DFT results

crystal, space group, theory, remark, magnetic moment per atom [μB per atom]
defect pyrochlore RbNiCrF6, Imma, r2SCAN+U, the magnetic order is undecided, 0.1
rhombohedral Tm3Rh4Cd, R-3m, r2SCAN meta-GGA, 4f moments left out, 0.0
monoclinic HgSn3SbP, P21/m, r2SCAN+rVV10, -, 0.0
La3RhO6, R-3, HSE06 hybrid DFT, -, 0.0
trigonal Mg3MnTe4, P-3m1, r2SCANh, -, 0.0
Ba2GeO4, Pnma, r2SCAN0, -, 0.0
rhombohedral Ca3Al2O6, R-3c, r2SCAN meta-GGA, -, 0.0
tetragonal Ba3Ta2O7, I4/mmm, r2SCAN meta-GGA, -, 0.0
tetragonal HgZnSn2As4, I-4, HSE06+D3, -, 0.0
monoclinic Ba2VS4, P21/m, r2SCAN+rVV10, the magnetic order is undecided, 0.1
tetragonal Ti3Ni2In, P4/mmm, r2SCAN meta-GGA, -, 0.0
tetradymite-type Hf2PTe2, R-3m, r2SCAN meta-GGA, -, 0.0
tetragonal CaCu4As3, P4/mmm, r2SCAN meta-GGA, -, 0.0
orthorhombic Y3ThBi4, Cmmm, r2SCAN meta-GGA, -, 0.0
orthorhombic Cr2WO6, Pbcn, r2SCAN+U+rVV10, -, 0.0
tetragonal Hf4N3, I4/mmm, r2SCAN meta-GGA, -, 0.0
triclinic V2O3F3, P1, r2SCAN meta-GGA, -, 0.0
TiNbRe2, Fm-3m, r2SCAN meta-GGA, -, 0.0
orthorhombic Li2BaPt, Pmmn, r2SCAN meta-GGA, -, 0.0
tetragonal NdCoGe, P4/nmm, r2SCAN meta-GGA, 4f moments left out, 0.0
trigonal Sc3IrZn2, P-3m1, r2SCAN meta-GGA, -, 0.0
tetragonal Ba5OS4, I4, rev-vdW-DF2, -, 0.0
cubic HfZr3O, Pm-3m, GGA-PBEsol, -, 0.0
monoclinic AgC2O2, P21/c, r2SCAN+rVV10, -, 0.0
tetragonal Ca10Sb4O3, I4/mmm, r2SCAN+rVV10, -, 0.0
Nd3Au3Bi4, I-43d, r2SCAN+rVV10, 4f moments left out, 0.0
orthorhombic Ag2FeSiS4, Pmn21, r2SCAN meta-GGA, -, 0.0
orthorhombic V5B6, Cmmm, r2SCAN meta-GGA, -, 0.0
orthorhombic CaRh2O4, Pnma, PBE0, -, 0.0
monoclinic AgBiO2, P21/m, r2SCAN+rVV10, -, 0.0
cubic Ba6ZrO8, Fm-3m, HSE06 hybrid DFT, -, 0.0
hexagonal PuPtP, P63/mmc, r2SCAN meta-GGA, -, 0.0